DFT results

At the r2SCAN+rVV10 level, a vacuum-separated Hf0.5Zr0.5O2 (110) slab containing 8 cation planes and constructed from the non-centrosymmetric orthorhombic structure (space group Pca2_1) (alternating hafnium and zirconium planes, polar along c, oxygen atoms added in peroxide form, 1 for every 37 Å² of each face) (remark: not checked against measurements; rough) shows an energy of a triplet state above the singlet of 3.3 eV.